{"compound": "ordered Cs0.5Rb2.5CO3F", "space_group": "Pm", "method": "r2SCAN", "remark": "doubtful", "directionally averaged hole effective mass (harmonic mean) [m_e]": 4.973}
{"compound": "half-Heusler NbIrGe", "space_group": "F-43m", "system": "-3% uniaxial strain along [111]", "method": "r2SCAN50", "calculated E_gap [eV]": 3.56}
{"compound": "ordered CuGaSe1.5S0.5", "space_group": "C2", "method": "HSE06", "calculated E_gap [eV]": 1.55, "observed": "CuGaSe1.5S0.5 (alloy, I-42d): optical gap = 1.67 eV (absorption)"}
{"compound": "CrIr3", "space_group": "Pm-3m", "method": "PBEsol+DMFT", "largest long-lived d-shell local moment in the paramagnetic state [Bohr magnetons]": 1.074, "largest equal-time local magnetic moment of any d shell [Bohr magnetons]": 2.302, "ratio of the quasiparticle effective mass to the band mass": 1.767}
{"compound": "CaCd2Ag2", "space_group": "I4/mmm", "method": "HSE06", "calculated E_gap [eV]": 0.00}
{"compound": "ordered CuIn0.5Al0.5TeSe", "space_group": "P1", "method": "PBEsol", "lowest ω_opt(Γ) (< 0 if imaginary) [cm-1]": 55.49}
{"compound": "TaNb6Pd", "space_group": "Pm-3", "method": "PBEsol", "bulk modulus B [GPa]": 193}
{"compound": "TiAuIn", "space_group": "F-43m", "method": "r2SCAN", "remark": "without LO-TO splitting", "highest Γ-point phonon frequency [cm-1]": 198}
{"compound": "SrTaNO2", "space_group": "P4mm", "method": "LDA", "directionally averaged hole effective mass (harmonic mean) [m_e]": 0.544}
{"compound": "Nb2Mo3N5", "space_group": "P-6m2", "method": "PET-MAD-S 1.6 (machine-learned potential)", "V/N [Å^3/atom]": 10.4}
{"compound": "cubic CaSiO3 perovskite", "space_group": "Pm-3m", "system": "+2% uniaxial strain along [001]", "method": "r2SCAN", "mass density [g/cm3]": 4.202, "⟨d_NN⟩ [Å]": 1.931, "minimum distance from Ca to its nearest neighbors [Å]": 2.510, "distance from Ca to its farthest first-shell neighbor [Å]": 2.543, "mean lateral strain ε_lat [%]": -0.582, "observed": "unstrained CaSiO3 (cubic perovskite, Pm-3m): density = 4.2 g/cm³ (298 K)"}
{"compound": "ordered Cs0.5Rb0.5Li2As0.5P0.5", "space_group": "Pmm2", "method": "PBEsol", "formation energy [eV per atom]": -0.55}
{"compound": "Zn2LaPtGa", "space_group": "I4mm", "method": "r2SCAN", "density of states within about 0.2 eV of the Fermi energy [states/eV per atom]": 0.588, "Drude plasma energy ħω_p averaged over directions [eV]": 5.160, "intraband plasma frequency ω_p (E ∥ ab) [eV]": 5.224, "bare c-axis plasma frequency ω_p,c [eV]": 5.029, "bulk resistivity × MFP, directional mean [10⁻¹⁶ Ω m²]": 11.57, "bulk resistivity × MFP, basal plane [10⁻¹⁶ Ω m²]": 10.77}
{"compound": "MgLi2SiSSe3", "space_group": "Cm", "method": "r2SCAN", "remark": "doubtful", "m_e* [m_e]": 0.30}
{"compound": "Sr3Sc2O5Te", "space_group": "P4/mmm", "method": "MACE-MPA-0 (machine-learned potential)", "bulk modulus B [GPa]": 83}
{"compound": "zircon lutetium vanadate", "method": "PBEsol", "formation energy [eV per atom]": -3.07}
{"compound": "Ti4AuIn3", "space_group": "P4/mmm", "system": "on the lattice of Zr4AuIn3", "method": "optB88-vdW", "calculated E_gap [eV]": 0.00}
{"compound": "RbP3", "space_group": "I4/mcm", "method": "PBEsol", "remark": "doubtful", "low-frequency dielectric constant": 8.2}
{"compound": "Ba2SrNb2O8", "space_group": "R-3m", "method": "r2SCAN", "remark": "without LO-TO splitting", "highest Γ-point phonon frequency [cm-1]": 875}
{"compound": "Ba2CdSe2F2", "space_group": "P-4m2", "method": "PBEsol", "m_e* [m_e]": 0.29}
{"compound": "Hf2ZrS2Se4", "space_group": "C2/m", "method": "r2SCAN+D3(BJ)", "remark": "without LO-TO splitting", "highest Γ-point phonon frequency [cm-1]": 310}
{"compound": "Sn3Si5GeC3", "space_group": "Cm", "system": "+3% (001) biaxial strain, out-of-plane dimension fixed", "method": "PET-OMAD-S (machine-learned potential)", "lowest ω_opt(Γ) (< 0 if imaginary) [cm-1]": 99.60}
{"compound": "Y2LuInO", "space_group": "P4/mmm", "method": "mBEEF", "V/N [Å^3/atom]": 21.4}
{"compound": "Pt7Ni", "space_group": "Fm-3m", "method": "N12", "V/N [Å^3/atom]": 14.7}
{"compound": "SrMgPtGe2", "space_group": "I-4m2", "system": "+0.75% biaxial strain in the (001) plane", "method": "r2SCAN", "(001) out-of-plane strain [%]": -0.544}
{"compound": "Pb2SnS2Te", "space_group": "P3m1", "method": "PBEsol", "bulk modulus B [GPa]": 55}
{"compound": "Rb2Ba2BiSb", "space_group": "P-4m2", "method": "r2SCAN+D3(BJ)-ATM", "V/N [Å^3/atom]": 49.7}
{"compound": "In4GaAs4Sb", "space_group": "R3m", "method": "HSE06", "formation energy [eV per atom]": -0.31}
{"compound": "In2ZrF6", "space_group": "P-3m1", "system": "-1.2% (0001) biaxial strain", "method": "r2SCAN+rVV10", "total energy per atom referenced to zero strain [meV atom⁻¹]": 0.782, "mean biaxial stress (tension positive) [GPa]": -0.588}
{"compound": "HfNi3Zn4", "space_group": "I4/mmm", "system": "keeping the HfTi3Zn4 lattice", "method": "HSE06", "remark": "doubtful", "lowest ω_opt(Γ) (< 0 if imaginary) [cm-1]": -57.39}
{"compound": "CsRbPdF4", "space_group": "Pmmm", "method": "LC-ωPBE", "lowest ω_opt(Γ) (< 0 if imaginary) [cm-1]": 52.68}
{"compound": "W5Ru", "space_group": "Cmmm", "method": "PBEsol", "density of states within about 0.2 eV of the Fermi energy [states/eV per atom]": 0.870, "G_VRH [GPa]": 130.8, "Hill Young's modulus E_H [GPa]": 345.2, "Drude plasma energy ħω_p averaged over directions [eV]": 6.835, "bulk resistivity × MFP, directional mean [10⁻¹⁶ Ω m²]": 6.441, "polycrystalline Poisson's ratio ν (Hill average)": 0.319}